{"formula": "Co1 Ni2 W1", "sg": "I4/mmm", "case": "substitutional Cu impurity at the Ni site, site fraction 1/18", "xc": "GGA-PBEsol", "density of electronic states g(E) within roughly 0.4 eV on either side of the Fermi level [states/eV per atom]": 0.861}
{"formula": "Ta5NbN3", "sg": "R3", "case": "Sb substituting for Ta (site 3 of 3), 1 in 20", "xc": "r²SCAN+SOC", "density of electronic states g(E) within roughly 0.4 eV on either side of the Fermi level [states/eV per atom]": 0.442}
{"formula": "Cu1 Sb5 Ti10", "sg": "C2", "xc": "BEEF-vdW", "density of electronic states g(E) within roughly 0.4 eV on either side of the Fermi level [states/eV per atom]": 0.983}
{"formula": "Ag3 Cu1 La4", "sg": "P4/mmm", "xc": "r2SCAN meta-GGA", "density of electronic states g(E) within roughly 0.4 eV on either side of the Fermi level [states/eV per atom]": 0.969}
{"formula": "Hf1 N6 Nb2 V3", "sg": "P3m1", "xc": "GGA-PBEsol", "density of electronic states g(E) within roughly 0.4 eV on either side of the Fermi level [states/eV per atom]": 0.381}
{"formula": "ordered HfNbS2.5Te1.5", "sg": "Pm", "case": "substitutional Bi impurity at the Te site (site 3 of 3), site fraction 1/6", "xc": "HSE06+D3(BJ)", "remark": "doubtful: the average over energy may be far from the value at the Fermi level itself, and can even change the other way", "density of electronic states g(E) within roughly 0.4 eV on either side of the Fermi level [states/eV per atom]": 0.359}
{"formula": "Hf5 Te4", "sg": "I4/m", "case": "substitutional Ca impurity at the Hf site (13-fold site), site fraction 1/15", "xc": "r²SCAN+rVV10", "density of electronic states g(E) within roughly 0.4 eV on either side of the Fermi level [states/eV per atom]": 0.589}
{"formula": "C2 Ge1 Ti4 Zn1", "sg": "P-6m2", "case": "substitutional B impurity at the C site, site fraction 1/8", "xc": "r²SCAN+SOC", "density of electronic states g(E) within roughly 0.4 eV on either side of the Fermi level [states/eV per atom]": 0.481}
{"formula": "Zr3Pd12In", "sg": "P4/mmm", "case": "neutral Zr vacancy (site 2 of 2), 32-atom cell", "xc": "SG4", "density of electronic states g(E) within roughly 0.4 eV on either side of the Fermi level [states/eV per atom]": 0.583}
{"formula": "strontium hexaferrite (SrFe12O19)", "xc": "BLYP", "density of electronic states g(E) within roughly 0.4 eV on either side of the Fermi level [states/eV per atom]": 0.766, "spin polarisation of the electronic states near the Fermi level [%]": -82.15, "maximum site-projected spin moment [Bohr magnetons]": 3.514}
{"formula": "Ba1 C2 Fe2", "sg": "I4/mmm", "xc": "HSE06 hybrid DFT", "density of electronic states g(E) within roughly 0.4 eV on either side of the Fermi level [states/eV per atom]": 0.388}
{"formula": "TaMoSe4", "sg": "Pmma", "case": "P substituting for Se (next to 2 Mo and 1 Ta), 1 in 16", "xc": "rev-vdW-DF2", "density of electronic states g(E) within roughly 0.4 eV on either side of the Fermi level [states/eV per atom]": 0.539}
{"formula": "La2 Mg5 Y1", "sg": "C2/m", "case": "substitutional Hf impurity at the Y site, site fraction 1/4", "xc": "GGA-PBEsol", "density of electronic states g(E) within roughly 0.4 eV on either side of the Fermi level [states/eV per atom]": 0.857}
{"formula": "Ti2InN MAX phase", "case": "substitutional Mg impurity at the Ti site, site fraction 1/16", "xc": "r²SCAN+rVV10", "density of electronic states g(E) within roughly 0.4 eV on either side of the Fermi level [states/eV per atom]": 0.475}
{"formula": "C1 Ga1 Mo2", "sg": "R3m", "xc": "optB88-vdW", "density of electronic states g(E) within roughly 0.4 eV on either side of the Fermi level [states/eV per atom]": 0.554}
{"formula": "In1 Ni1 Y1", "sg": "P-62m", "xc": "GGA-PBEsol", "density of electronic states g(E) within roughly 0.4 eV on either side of the Fermi level [states/eV per atom]": 0.705}